DFT results

| compound | case | theory | remark | result |
|---|---|---|---|---|
| bare Cu(111) | reaction Ru(tmm)(CO)3 → Ru(tmm)(CO)2* + CO* (Ru(tmm)(CO)3 = tricarbonyl(trimethylenemethane)ruthenium) at a full inhibitor layer of benzotriazole (bound by benzotriazole → C6H4N3* + ½ H2; 4.7 per nm²), less one molecule per cell,, 1.48 nm² cell, gas at 10 Pa | transition-state theory on r2SCAN+rVV10 | not checked against measurements; the inhibitors move aside, over an unknown barrier; with estimated vibrations | log10 of the frequency factor for reaction of the adsorbed molecule in s⁻¹ at 250 °C 12.6; log10[k(250 °C)/s⁻¹] for the adsorbed precursor state reacting -4.2 |
| TiN(111) capped by 1 ML O in the next-layer N positions, with one in three O bearing H | reaction O-[C6H11]* + Ru(EtCp)2 → O-Ru(EtCp)* + [C6H11]EtCp (Ru(EtCp)2 = bis(ethylcyclopentadienyl)ruthenium) at a full inhibitor layer of 3-hexyne (bound by hexyne + H* → C6H11*; 3.1 per nm²), 1.62 nm² cell, gas at 10 Pa | transition-state theory on rev-vdW-DF2//r2SCAN+rVV10 | not checked against measurements; from a constrained structure, not a true saddle; other bonds change too; the final products' energy is unknown; with estimated vibrations | base-10 logarithm of the per-site net rate in s⁻¹ at 150 °C, assuming no competing reactions -79.1; base-10 logarithm of the per-site net rate in s⁻¹ at 250 °C, assuming no competing reactions -64.1; base-10 logarithm of the per-site net rate in s⁻¹ at 350 °C, assuming no competing reactions -53.9 |
| bare W(110) | reaction MoOCl4 → MoOCl3* + Cl* at a full inhibitor layer of butanethiol (bound by BuSH → C4H9S* + ½ H2; 6.1 per nm²), less one molecule per cell,, 1.48 nm² cell, gas at 10 Pa | transition-state theory on r2SCAN+rVV10 | not checked against measurements; from a constrained structure, not a true saddle; other bonds change too; the inhibitors move aside, over an unknown barrier; the product can fall back, so it assumes a further step that takes 1 s; the reference layer relaxed to a lower form; with estimated vibrations | base-10 logarithm of the per-site net rate in s⁻¹ at 250 °C, assuming no competing reactions 3.0; base-10 logarithm of the per-site net rate in s⁻¹ at 400 °C, assuming no competing reactions 2.3; base-10 logarithm of the per-site net rate in s⁻¹ at 550 °C, assuming no competing reactions 1.9 |
| methylated amorphous SiO2 with 2.8 Si-CH3/nm² and 1.4 OH/nm² (model of SiOCH) | tris(dimethylamino)silane adsorbed on a full inhibitor layer of (dimethylamino)trimethylsilane (bound by SiMe3(NMe2) + H* → SiC3H9* + C2H7N; 0.7 per nm²), 1.45 nm² cell | transition-state theory on HSE06-D3(BJ)//r2SCAN+rVV10 | not checked against measurements; one patch of a glass that a learned potential made; the slab may have a lower form; with estimated vibrations | Arrhenius desorption activation energy of the intact molecule at 250 °C 0.73 eV; decadic logarithm of the molecular desorption rate constant in s⁻¹ at 150 °C 9.6; decadic logarithm of the molecular desorption rate constant in s⁻¹ at 250 °C 11.3; decadic logarithm of the molecular desorption rate constant in s⁻¹ at 350 °C 12.4 |
| a-HfO2 slab with 6.7 surface OH per nm² | reaction [C4H9S]* + HfCpCl3 → Cl* + [C4H9S]Hf(C5H5)Cl2 (HfCpCl3 = trichloro(cyclopentadienyl)hafnium) at a full inhibitor layer of butanethiol (bound by BuSH + OH* → C4H9S* + H2O; 3.3 per nm²), less one molecule per cell,, 1.19 nm² cell, gas at 10 Pa | transition-state theory on rev-vdW-DF2//r2SCAN+rVV10 | not checked against measurements; an unconfirmed saddle; one patch of a glass that a learned potential made; with estimated vibrations | log10[k(250 °C)/s⁻¹] for the adsorbed precursor state reacting -1.0 |
| bare platinum(111) | reaction C4H7O* + H2O → butanal + OH* at a full inhibitor layer of butanal (bound by butanal → C4H7O* + ½ H2; 5.4 per nm²), 1.67 nm² cell | RPBE//r2SCAN+rVV10 | r2SCAN+rVV10 missed its lab check on layers' densities and losses | E_TS − E_IS, with the adsorbed state as initial state (IS) 2.13 eV; transition-state energy relative to the separated reactants 2.67 eV; reaction energy to the adsorbed products, relative to the separated reactants 1.81 eV |
| bare ruthenium(0001) | reaction TiBr4 → TiBr4* (between the inhibitors) at a full inhibitor layer of butanethiol (bound by BuSH → C4H9S* + ½ H2; 5.7 per nm²), less one molecule per cell,, 1.57 nm² cell, gas at 10 Pa | transition-state theory on rev-vdW-DF2//r2SCAN+rVV10 | not checked against measurements; from a constrained structure, not a true saddle; the adsorbed precursor is ionized, so this holds only at about one per cell; the inhibitors move aside, over an unknown barrier; the top may be a constrained point on the way into the layer; with estimated vibrations | log10[k(400 °C)/s⁻¹] for the adsorbed precursor state reacting 1.9 |
| amorphous Si3N4 with 4.3 NH2 and 4.3 NH per nm², carrying the product of N-H* + Ru(acac)3 → N-Ru(acac)2* + Hacac | reaction Ru(acac)2* + H2 → RuH(acac)* + Hacac, 2.33 nm² cell, gas at 10 Pa | transition-state theory on rev-vdW-DF2//r2SCAN+rVV10 | not checked against measurements; its edge-sharing tetrahedra may be unusually reactive; one patch of a glass that a learned potential made; the slab has a lower form | −k_B d ln k_des/d(1/T) of the gaseous product at 250 °C 0.96 eV; log10(k_des/s⁻¹) of the gaseous product at 250 °C 8.1 |
| bare cubic TaN(100), distorted | HfCl4 adsorbed on a full inhibitor layer of acetic acid (bound by AcOH → C2H3O2* + ½ H2; 5.2 per nm²), less one molecule per cell,, 1.54 nm² cell | r2SCAN+rVV10 | its electronic state is in doubt; the ideal slab's distortion is peculiar to this cell | closest approach of the molecule's Cl to any surface Ta atom 2.56 angstrom; closest approach of the molecule's Hf to any surface N atom 2.11 angstrom; precursor Hf height relative to the top of the undisturbed layer (highest heavy atom) -1.2 angstrom; q_Bader of the adsorbed molecule -0.15 e |
| bare rhodium(111) | MoO2Cl2 adsorbed on a full inhibitor layer of aniline (bound by aniline → C6H6N* + ½ H2; 3.0 per nm²), less one molecule per cell,, 0.99 nm² cell | rev-vdW-DF2//r2SCAN+rVV10 | not checked against measurements; its electronic state is in doubt; r2SCAN+rVV10's magnetism here may be an artefact | molecular adsorption energy (negative if bound) -2.31 eV |
| bare Co(0001) | reaction MoCl5 → MoCl4* + Cl* at a full inhibitor layer of butanethiol (bound by BuSH → C4H9S* + ½ H2; 6.1 per nm²), 1.47 nm² cell, gas at 10 Pa | transition-state theory on rev-vdW-DF2//r2SCAN+rVV10 | not checked against measurements; a surface atom is drawn up, over an unknown barrier; from a constrained structure, not a true saddle; the adsorbed precursor is ionized, so this holds only at about one per cell; the final products' energy is unknown; with estimated vibrations | base-10 logarithm of the per-site net rate in s⁻¹ at 250 °C, assuming no competing reactions -24.9; base-10 logarithm of the per-site net rate in s⁻¹ at 400 °C, assuming no competing reactions -19.6; base-10 logarithm of the per-site net rate in s⁻¹ at 550 °C, assuming no competing reactions -16.2 |
| amorphous Ta2O5 with 4.7 OH per nm² | tricarbonyl(trimethylenemethane)ruthenium adsorbed on a full inhibitor layer of butylphosphonic acid (bound by BuPO3H2 + OH* → PC4H10O3* + H2O; 4.7 per nm²), 1.27 nm² cell, gas at 10 Pa | transition-state theory on HSE06-D3(BJ)//r2SCAN+rVV10 | not checked against measurements; one patch of a glass that a learned potential made; the slab has a lower form; with estimated vibrations | log10 of the equilibrium fractional coverage by the intact molecule at 250 °C, ignoring reactions -9.6 |
| a-Al2O3 slab with 7.2 surface OH per nm² | reaction [C8H17O3P]H* + MoCl5 → [C8H17O3P]MoCl4* + HCl at a full inhibitor layer of octylphosphonic acid (bound by OctPO3H2 → OctPO3H2*; 4.5 per nm²), less one molecule per cell,, 1.11 nm² cell, gas at 10 Pa | transition-state theory on optB88-vdW//r2SCAN+rVV10 | not checked against measurements; from a constrained structure, not a true saddle; one patch of a glass that a learned potential made; the products lie above the transition state; the reference layer relaxed to a lower form; the slab has a lower form; with estimated vibrations | E_a(from adsorbed state, 400 °C) in the Arrhenius rate law 0.26 eV; log10[k(400 °C)/s⁻¹] for the adsorbed precursor state reacting 8.4; log10 of the reactive sticking probability at 400 °C -0.2 |
| bare Mo(110) | MoCl5 adsorbed on a full inhibitor layer of benzoic acid (bound by PhCOOH → C7H5O2* + ½ H2; 2.0 per nm²), 1.54 nm² cell | transition-state theory on optB88-vdW//r2SCAN+rVV10 | not checked against measurements; with estimated vibrations | Arrhenius desorption activation energy of the intact molecule at 400 °C 2.00 eV; decadic logarithm of the molecular desorption rate constant in s⁻¹ at 250 °C -1.3; decadic logarithm of the molecular desorption rate constant in s⁻¹ at 400 °C 3.1; decadic logarithm of the molecular desorption rate constant in s⁻¹ at 550 °C 5.8 |
| bare C54 TiSi2(001) surface | reaction C2H3O2* + H2O → AcOH + OH* at a full inhibitor layer of acetic acid (bound by AcOH → C2H3O2* + H*; 3.2 per nm²), 1.57 nm² cell | r2SCAN+rVV10 | this method missed its lab check on layers' densities and losses; the slab has a lower form | transition-state energy relative to the separated reactants -0.17 eV; reaction energy to the adsorbed products, relative to the separated reactants -0.40 eV; E(separated products) − E(separated reactants) 1.01 eV; desorption energy of the gaseous by-product 1.41 eV |